Computed values

Compound  Space group  System  Functional  Remark  Result
hexagonal La2O3  P-3m1  S on O's site next to a vacancy of O, in the lowest form on its migration path  GGA-PBEsol  not checked against measurements  defect relaxation volume in charge state +2 at EF = E_VBM 21.0 Å^3; defect relaxation volume in charge state +2 at EF = E_CBM 21.7 Å^3
hydroxylated α-cristobalite SiO2(101) (single silanols, 4.9 OH/nm²)  -  C atom (bonded to 3 C and Sr; one of 10 alike) of intact adsorbed Sr(C5Me5)2, surface coverage 0.61 nm⁻²  r²SCAN+rVV10  at best metastable, as a reacted form is lower  shortest C-C bond distance 1.42 Å; largest bond length d(C–C) 1.50 Å; d_C-Sr 2.85 Å; vertical position with respect to the top non-H surface atom prior to adsorption 2.8 Å
W5Si3 (pentatungsten trisilicide)  I4/mcm, No. 140  W5Si3-type phase, stretched in the [001] direction under uniaxial stress conditions  r²SCAN  -  strain energy at 1% tensile strain 1.6 meV/atom; strain energy at 2.5% tensile strain 9.3 meV/atom; strain energy at 5% tensile strain 33.0 meV/atom
a bilayer of H-MoSTe (S-Mo-Te from the bottom) midway between AbA BaB and AbA CbC stacking  -  sites lettered from the bottom, anions in capitals  HSE06-D3(BJ) on r²SCAN+rVV10 geometries  not checked against measurements; rough, as the gap is nearly or fully closed; sensitive to the layer spacing, which this method didn't relax  relative energy with respect to AbA BaB stacking 41.53 meV per unit cell
the aqueous equilibrium [Ge(C2H4NO2)(OH)4]⁻ + C2H5NO2 ⇌ [Ge(C2H4NO2)2(OH)3]⁻ + H2O  -  ligand, in any protonation state: glycinate  PBE0-D3(BJ)/SMD//B3LYP-D4 with no outer waters  not checked against measurements, and ωB97M-V/SMD's mean absolute error on binding constants is 9.3 log units  log K at 25 °C 0.5
Al2SbAs  P-4m2, No. 115  Zn replacing Al (Zn_Al), chemically ordered alloy  HSE  a further charge may be stable; not checked against measurements  most positive thermodynamically stable charge state 0.00 e; lower limit of the stable charge states -1 e
aqueous-phase B–O bond breaking in the BF2-OSi(OH)3 borosilicate-glass cluster model by anionic OH⁻ with N(CH3)4⁺  -  explicit solvation by 3 extra waters, 1 molar etchant in preassociated form, associative channel  ωB97M-V/SMD//B3LYP-D4  this method missed its lab check  ΔEel(separated reactants → reactant complex) -103.9 kJ/mol; electronic energy ΔE of the first intermediate (an adduct) with the separated reactants as zero -205.5 kJ/mol; electronic energy of TS2 (3 H transfers) relative to the separated reactants -90.8 kJ/mol; INT2 (adduct) electronic energy relative to infinitely separated reactants -96.1 kJ/mol; electronic energy of TS3 (B-O bond cleavage) relative to the separated reactants -96.7 kJ/mol; electronic energy ΔE of the product complex referenced to the free reactants -196.3 kJ/mol
monoclinic zirconia  P21/c, No. 14  N at an interstitial site (N_i), M_tot = 0 μ_B at q = +3, M_tot = 1 μ_B at q = +2  HISS  such values missed their lab check  vertical luminescence energy for conduction-band electron capture, initial defect charge +3 3.10 eV; vertical optical ionization energy, electron to the conduction band, initial charge state +2 6.04 eV
orthorhombic (Pca2_1) Hf0.5Zr0.5O2(001) ferroelectric capacitor with W(110) electrodes at zero bias  -  8 cation layers thick, ordered cation sublattice, bcc W matched to the film's in-plane cell, single-domain model with abrupt interfaces, polarization taken relative to cubic fluorite, Ti-substituted first electrode plane at the top interface  LDA on r²SCAN+rVV10 geometries  not checked against measurements; a band edge is near the Fermi level in r2SCAN+rVV10, so carriers may spill into the film; electrons in the film probably pin an interface's barrier  difference in electron barrier height averaged over both contacts (upward minus downward polarisation) -0.65 eV
amorphous In-Zn oxide (In:Zn = 1:3)  -  O atom (bonded to 1 In and 3 Zn; to 1 In and 4 Zn without the defect; 3.06 Å from the defect) at an O vacancy holding two H (charge +2; as one H on metal and a hydroxyl; the missing O was bonded to 1 In and 3 Zn; nearest metals In at 1.9 Å, Zn at 2.2 Å, Zn at 2.2 Å, Zn at 2.3 Å and In at 3.3 Å)  r²SCAN  not checked against measurements; a learned potential made the glass; without the cell's charged background, about 0.2 eV higher per unit of positive charge; with the core hole its sign may differ  initial-state O 1s binding energy relative to the average for oxygen in the defect-free film 0.04 eV; O 1s binding energy shift without final-state effects, relative to the same atom in the absence of the defect -0.11 eV
CHCC* dissociation into CH* and C2* on the Si/Ti-terminated Ti5Si3(0001) surface  -  -  optB88-vdW//rev-vdW-DF2  not checked against measurements; the program warned about an electronic state; an adsorbed atom has sunk below the surface  reaction energy at infinite separation of the adsorbed species -1.55 eV
non-crystalline In-Zn oxide of metal composition In:Zn = 5:1  -  O atom (neighbours Zn at 2.05 Å (which has 5 O), In at 2.14 Å (5 O), In at 2.17 Å (6 O), In at 2.17 Å (5 O); 3.39 Å from the defect) at an O vacancy (charge +2; the missing O was bonded to 3 In and 1 Zn; nearest metals Zn at 1.3 Å, In at 2.3 Å, In at 2.4 Å, In at 2.9 Å and Zn at 3.2 Å)  r²SCAN  such values missed their lab check; a learned potential made the glass; includes a lasting rearrangement of the glass  ¹⁷O QCC (C_Q) 2.62 MHz; EFG asymmetry parameter η 0.65
gas-phase silylation Rh(Me-amd)(CO)2 + SiH4 → Rh(SiH3)(CO)2 + HMe-amd  -  HMe-amd: N,N'-dimethylacetamidine, Me-amd: N,N'-dimethylacetamidinate  r²SCAN-D4//ωB97X-D3(BJ)  not checked against measurements; DFT didn't confirm the whole path; the saddle lies below the separated products; part of the path wasn't followed, so the barrier may be higher  Δ‡H at 298 K referenced to the separated reactants (singlet reaction path) 47.6 kJ/mol
layered hexagonal AlN co-doped with 8.33 cat% Mg and 8.33 cat% Hf, held flat  -  in-plane cell vectors of the wurtzite phase's (0001) plane scaled by -2% biaxial strain, one special quasi-random Al40Mg4Hf4N48 cell  HSE06 on r²SCAN+rVV10 geometries  not checked against measurements  highest occupied eigenvalue with the wurtzite film's set to zero (anion alignment) 1.32 eV; anion-aligned CBM shift from the wurtzite film 0.45 eV
reaction TaH(NH3)Cp2* → TaH(NH2)Cp2* + H* on N-terminated ε-TaN(10-11)  -  -  optB88-vdW//rev-vdW-DF2  this method puts whole depositions too far uphill; an adsorbate's ring lies on the surface, and has nearly left its metal  reaction energy at infinite separation of the adsorbed species -1.52 eV
clean W(110)  -  C atom (bonded to 2 H and 2 C; one of 2 alike) of intact adsorbed (benzene)(1,3-cyclohexadiene)ruthenium, surface coverage 0.88 nm⁻²  RPBE ΔSCF on r²SCAN+rVV10 geometries  its lab check passed, but had no case like this; partly dissociated, with a bond stretched by over 18%  C 1s core-level binding energy (CLBE, Fermi-level reference, aligned to one measured peak) 285.05 eV